K3TiF6 (P2_1/c, monoclinic) by r2SCAN+U (remark: the magnetic order is undecided) → net spin moment 0.10 μ_B/atom
monoclinic aluminum niobate by r2SCANh → net spin moment 0.00 μ_B/atom
RbAu2TaSe4 (Ama2, orthorhombic) by DFT (PBE) → net spin moment 0.00 μ_B/atom
KCu2MoF6 (P312, trigonal) by r2SCAN+U → net spin moment 0.00 μ_B/atom
Rb2MgHfS4 (I-42m, tetragonal) by r2SCAN+rVV10 → net spin moment 0.00 μ_B/atom
Cr3RhN (Pm-3m, cubic) by DFT-LDA → net spin moment 0.00 μ_B/atom
Al3BC (P6_3/mmc, hexagonal) by r2SCAN meta-GGA → net spin moment 0.00 μ_B/atom
Lu2InF7 (Cmm2, orthorhombic) by HSE06 hybrid DFT → net spin moment 0.00 μ_B/atom
MgAl2GeO6 (P-1, triclinic) by r2SCAN meta-GGA → net spin moment 0.00 μ_B/atom
UNSe (Cmce, orthorhombic) by r2SCAN meta-GGA (remark: the magnetic order is undecided) → net spin moment 0.67 μ_B/atom
Lu2Fe3Al (P6_3/mmc, hexagonal) by r2SCAN meta-GGA → net spin moment 0.00 μ_B/atom
SnW3O9 (Cmcm) by r2SCAN meta-GGA → net spin moment 0.00 μ_B/atom
Hf2Ta2O9 (P-1, triclinic) by HSE06 hybrid DFT → net spin moment 0.00 μ_B/atom
TiRuSi (P-62m) by r2SCAN meta-GGA → net spin moment 0.00 μ_B/atom
Hg2HfI5Cl (P1, triclinic) by vdW-DF3-opt2 → net spin moment 0.00 μ_B/atom
Ni4CuAl8 (R-3m) by r2SCAN meta-GGA → net spin moment 0.00 μ_B/atom